Calculated properties

PBE predicts that neutral V_Pd in orthorhombic PdHfSi (Pnma, orthorhombic) (relative to the pure elements, supercell of 24 atoms) has a defect formation enthalpy ΔHf of 2.7 eV.

PBEsol predicts that neutral P_Al (site 2 of 2) in trigonal AlGa₂P₃ (P3m1, trigonal) (relative to the pure elements, supercell of 36 atoms) has a defect formation enthalpy ΔHf of 2.8 eV.

PET-OMat-S+D3(BJ) (machine-learned potential) predicts that neutral V_Cs in orthorhombic ZnLaCsTe₃ (Cmcm, orthorhombic) (relative to the pure elements, supercell of 36 atoms) has a defect formation enthalpy ΔHf of 3.0 eV.

MACE-MPA-0 (machine-learned potential) predicts that neutral Sn_Cu in NiAs-type CuSn (supercell of 32 atoms, under copper-rich conditions) has a defect formation enthalpy ΔHf of 0.8 eV.

PBEsol predicts that a neutral Ag interstitial in rock-salt AgCl (Fm-3m) (32-atom cell, Ag-rich) has a defect formation enthalpy ΔHf of 1.4 eV.

PET-OMat-S (machine-learned potential) predicts that neutral v_Ta in cubic OsVTa₂ (Fm3̄m, cubic) (relative to the pure elements, supercell of 32 atoms) has a defect formation enthalpy ΔHf of 3.9 eV.

PBE predicts that neutral Ga_P in rhombohedral ordered Ga₀.₅Al₀.₅P₀.₅Sb₀.₅ (R3m, rhombohedral) (relative to the pure elements, supercell of 28 atoms) has a defect formation enthalpy ΔHf of 1.6 eV.

r2SCAN predicts that a neutral O vacancy (site 3 of 5) in coesite (SiO2) (C2/c) (24-atom cell, O-rich) has a defect formation enthalpy ΔHf of 6.5 eV.